crystal	system	method	remark	result
amorphous Si2N2O with 1.7 NH2, 3.4 OH and 3.4 NH per nm²	reaction O-H* + Si2H6 → O-SiH2(SiH3)* + H2, 1.18 nm² cell, gas at 10 Pa	transition-state theory on optB88-vdW//r2SCAN+rVV10	r2SCAN+rVV10 missed its lab check on sticking probabilities; its edge-sharing tetrahedra may be unusually reactive; one patch of a glass that a learned potential made; the slab has a lower form	Arrhenius activation energy of the surface reaction starting from the adsorbed state at 250 °C 1.33 eV; log10 of the rate constant from the adsorbed state in s⁻¹ at 250 °C -0.8; log10 of the reverse rate constant in s⁻¹ at 250 °C -6.2; lg of the reactive collision probability at the surface at 250 °C -12.0
hydroxylated m-ZrO2(-111) with 4.5 bridging OH/nm²	reaction O-H* + HfCl4 → O-HfCl3* + HCl at a full inhibitor layer of (dimethylamino)trimethylsilane (bound by SiMe3(NMe2) + H* → SiC3H9* + C2H7N; 3.0 per nm²), less one molecule per cell,, 1.33 nm² supercell, gas pressure 10 Pa	transition-state theory on r2SCAN+rVV10	not checked against measurements; with estimated vibrations	Arrhenius activation energy of the surface reaction starting from the adsorbed state at 250 °C 0.70 eV; log10 of the forward prefactor in s⁻¹ at 250 °C, with the adsorbed state as the initial state 13.1; log10 of the rate constant from the adsorbed state in s⁻¹ at 250 °C 6.3; log10 of the reverse rate constant in s⁻¹ at 250 °C 8.1; kB T² d ln k_des/dT for the gaseous product at 250 °C 0.23 eV; log10 of the prefactor of desorption of the gaseous product in s⁻¹ at 250 °C 15.2
amorphous Al2O3 with 7.2 OH per nm²	reaction O-H* + Ru(EtCp)2 → O-Ru(EtCp)* + EtCpH (Ru(EtCp)2 = bis(ethylcyclopentadienyl)ruthenium) at a full inhibitor layer of acetylacetone (enol) (bound by Hacac + OH* → C5H7O2* + H2O; 3.6 per nm²), less one molecule per cell,, 1.11 nm² cell, gas at 10 Pa	transition-state theory on r2SCAN+rVV10	not checked against measurements; an unconfirmed saddle; one patch of a glass that a learned potential made; the slab has a lower form; with estimated vibrations	Arrhenius activation energy of the surface reaction starting from the adsorbed state at 250 °C 2.83 eV; log10 of the forward prefactor in s⁻¹ at 250 °C, with the adsorbed state as the initial state 11.9; log10 of the rate constant from the adsorbed state in s⁻¹ at 250 °C -15.4; log10 of the reverse rate constant in s⁻¹ at 250 °C 10.6; lg of the reactive collision probability at the surface at 250 °C -27.5
AlN(0001), with NH2 on three in four of the top Al atoms and NH3 on the rest	reaction N-H* + MoO2Br2 → N-MoO2Br* + HBr, 1.00 nm² cell, gas at 10 Pa	transition-state theory on optB88-vdW//r2SCAN+rVV10	r2SCAN+rVV10 missed its lab check on sticking probabilities; includes a surface proton's move; the polar slab has an unscreened field	Arrhenius activation energy of the surface reaction starting from the adsorbed state at 250 °C 0.42 eV; log10 of the rate constant from the adsorbed state in s⁻¹ at 250 °C 9.6
bare W(110) surface	reaction MoOF4 → MoOF3* + F* at a full inhibitor layer of acetic acid (bound by AcOH → C2H3O2* + ½ H2; 7.4 per nm²), 1.48 nm² supercell, gas pressure 10 Pa	transition-state theory on optB88-vdW//r2SCAN+rVV10	not checked against measurements; an unconfirmed saddle; each molecule is taken to wait as the bound ion; its electronic state is in doubt; the adsorbed precursor is ionized, so this holds only at about one per cell; the inhibitors move aside, over an unknown barrier; the top may be a constrained point on the way into the layer; with estimated vibrations	Arrhenius activation energy of the surface reaction starting from the adsorbed state at 400 °C 2.28 eV; log10 of the rate constant from the adsorbed state in s⁻¹ at 400 °C -6.4; log10(r_fwd / s⁻¹) per site at 400 °C, reverse reaction neglected -8.8
amorphous Si3N4 with 4.3 NH2 and 4.3 NH per 100 Å² of surface	reaction N-H* + MoO2Br2 → N-MoO2Br* + HBr at a full inhibitor layer of acetic acid (bound by AcOH + NH2* → C2H3O2* + NH3; 4.3 per nm²), 1.16 nm² supercell, gas pressure 10 Pa	transition-state theory on optB88-vdW//r2SCAN+rVV10	not checked against measurements; its edge-sharing tetrahedra may be unusually reactive; one patch of a glass that a learned potential made; the slab has a lower form; with estimated vibrations	Arrhenius activation energy of the surface reaction starting from the adsorbed state at 400 °C 1.50 eV; log10 of the rate constant from the adsorbed state in s⁻¹ at 400 °C 2.0; log10 of the reverse rate constant in s⁻¹ at 400 °C 9.7; lg of the reactive collision probability at the surface at 400 °C -8.2
bare C54-phase TiSi2(001)	reaction Hf(NMe2)4 → C8H23HfN4* + H* (by C-H scission; Hf(NMe2)4 = tetrakis(dimethylamido)hafnium), 1.57 nm² supercell, gas pressure 10 Pa	transition-state theory on rev-vdW-DF2//r2SCAN+rVV10	this method missed its lab check on sticking probabilities; the slab has a lower form; with estimated vibrations	Arrhenius activation energy of the surface reaction starting from the adsorbed state at 250 °C 0.90 eV; log10 of the rate constant from the adsorbed state in s⁻¹ at 250 °C 4.1; log10 of the reverse rate constant in s⁻¹ at 250 °C 10.1; lg of the reactive collision probability at the surface at 250 °C 0.0
methylated a-SiO2 (SiOCH model) with 2.8 Si-CH3 and 1.4 OH per nm²	reaction O-H* + MoF6 → O-MoF5* + HF, 1.45 nm² supercell, gas pressure 10 Pa	transition-state theory on ωB97M-V//r2SCAN+rVV10	r2SCAN+rVV10 missed its lab check on sticking probabilities; one patch of a glass that a learned potential made; the slab may have a lower form	Arrhenius activation energy of the surface reaction starting from the adsorbed state at 250 °C 0.83 eV; log10 of the rate constant from the adsorbed state in s⁻¹ at 250 °C 2.9; log10 of the reverse rate constant in s⁻¹ at 250 °C 2.9; lg of the reactive collision probability at the surface at 250 °C -8.9